{"compound": "P in place of N at the 180° domain wall on (21-30) in wurtzite AlN", "system": "an IDB* with a kink every 2½ cells, whose step moves those kinks, charge 0, one defect per 82 Å² of wall", "method": "r2SCAN on r2SCAN+rVV10 geometries", "remark": "not checked against measurements", "domain-wall step barrier through the defect, easier direction [eV]": 0.846, "barrier to the wall stepping through the defect in the less favorable direction [eV]": 0.860, "overall migration barrier of the domain wall past the defect in the easier direction [eV]": 1.261, "E_a for domain-wall motion past the defect (overall, hard direction) [eV]": 1.302, "intrinsic domain-wall motion barrier (no defect) for the same wall area [eV]": 1.027}
{"compound": "non-crystalline In-Ga oxide of metal composition In:Ga = 1:1", "system": "O atom (bonded to 2 In and 1 Ga; to 2 In and 2 Ga without the defect; 3.89 Å from the defect) at interstitial H (charge -1; as H on metal; nearest metals Ga at 1.8 Å, In at 2.0 Å, In at 2.7 Å, In at 3.1 Å and In at 3.4 Å)", "method": "DFT (r2SCAN)", "remark": "such values missed their lab check; a learned potential made the glass; usually not the lowest form at this charge; includes a lasting rearrangement of the glass; the sign means little, as η is near 1", "¹⁷O QCC (C_Q) [MHz]": 3.62, "quadrupolar asymmetry": 0.98}
{"compound": "OH-terminated α-cristobalite SiO2(101) bearing 4.9 single Si–OH groups per square nanometer", "system": "C atom (in C4H12NOSi; bonded to 3 H and C; one of 2 alike) of the adsorbed product of the step O-SiH2(NEt2)* + N2O → O-SiH(NEt2)(OH)* + N2 (earlier: SiH2(NEt2)2 binds at O-H and loses NEt2 as HNEt2), surface coverage 0.61 nm⁻²", "method": "r2SCAN ΔSCF on r2SCAN+rVV10 geometries", "remark": "not checked against measurements; the product may have lower forms", "core-level C 1s binding-energy shift (relative to C bonded to 3 H and C in gaseous SiH2(NEt2)2) [eV]": 0.05, "initial-state part of the C 1s shift (relative to C bonded to 3 H and C in gaseous SiH2(NEt2)2) [eV]": 0.48, "final-state (screening) part of the C 1s shift (relative to C bonded to 3 H and C in gaseous SiH2(NEt2)2) [eV]": -0.43}
{"compound": "bare Ru(0001)", "system": "tetrakis(dimethylamido)hafnium adsorbed on a full inhibitor layer of bis(dimethylamino)dimethylsilane (bound by SiMe2(NMe2)2 → SiC6H17N2* + ½ H2; 1.9 per nm²), less one molecule per cell,, 1.57 nm² cell", "method": "r2SCAN+rVV10", "shortest distance from the molecule's H to the surface's Ru [Å]": 2.39, "precursor Hf height above the top non-hydrogen atom of the undisturbed layer [Å]": 0.5, "net Bader charge of the adsorbed molecule [e]": -0.06}
{"compound": "B4C", "space_group": "Cm", "system": "Mo(i), chemical potentials referenced to the elemental phases", "method": "rev-vdW-DF2 with HSE06 band edges", "remark": "a lower state may be missing; not checked against measurements", "formation energy with the Fermi level at midgap [eV]": 6.64, "defect charge state q (E_F at midgap) [e]": 0.00}
{"compound": "InGaZnO4 quenched into the amorphous state at 270 K ps⁻¹", "system": "O atom (bonded to 2 Ga and 1 Zn at 1.81 to 1.97 Å), defect-free, melt-quenched sample 6", "method": "r2SCAN with semicore states", "remark": "such values missed their lab check; a learned potential made the glass", "¹⁷O QCC (C_Q) [MHz]": 5.27}
{"compound": "S on Mo's site in free-standing monolayer MoSSe (Janus 2H)", "method": "rev-vdW-DF2", "remark": "an unsure charge correction; such values missed their lab check", "charge-state transition level (2-/-) referenced to the VBM [eV]": 2.19, "charge-state transition level (2-/-) under the CBM [eV]": -0.58, "ε(-1/-2) − E_vac [eV]": -3.67}
{"compound": "Nb3Cl8", "space_group": "P-3m1", "method": "optB88-vdW//rev-vdW-DF2", "remark": "open d shells are described poorly without a U; only collinear orders in a small cell were searched", "total magnetization per formula unit [μB]": 0.00, "maximum local magnetic moment [μB]": 0.24}
{"compound": "rutile modification of TiO2", "system": "(001) film strained 25% of the way to the lattice of MoO2, space group I212121, the ideal rutile cell's axes a ≤ b, single domain at 0 K and fixed strain", "method": "DFT (LDA)", "remark": "the same calculation in r2SCAN+rVV10 missed its lab check; its symmetry isn't settled; undoped rutile TiO2 comes out much too soft", "min. principal dielectric constant (static)": 251, "intermediate principal static dielectric constant": 258, "static relative permittivity ε_r (maximum principal value)": 500}
{"compound": "hydroxylated (001) surface of monoclinic ZrO2, bearing 7.5 bridging OH groups per square nanometre", "system": "reaction O-H* + AlEt3 → O-AlEt2* + C2H6 (first ligand exchange), cell cross-section 1.07 nm² parallel to the surface", "method": "HSE06-D3(BJ)//r2SCAN+rVV10", "remark": "r2SCAN+rVV10 missed its lab check on barriers", "activation barrier relative to the adsorbed state [eV]": 0.34, "energy of the transition state above the separated reactants [eV]": -1.71, "reverse barrier from the adsorbed products [eV]": 1.24, "overall activation energy, largest rise from any state to a later one, with desorption included [eV]": 0.37}
{"compound": "cleavage of adsorbed cyclo[CH(SiCl2)CHCHCHCH] into adsorbed cyclopentadienyl and adsorbed SiCl2 on the mixed Co/Si-terminated CoSi(100) surface", "method": "optB88-vdW//rev-vdW-DF2", "remark": "not checked against measurements", "reaction energy for separately adsorbed reactants and products [eV]": 0.36}
{"compound": "diffusion of hydrogen atoms through the body-centred cubic molybdenum lattice", "method": "DFT-PBEsol", "remark": "the same calculation in r2SCAN missed its lab check", "total activation energy for diffusion [eV]": 0.16}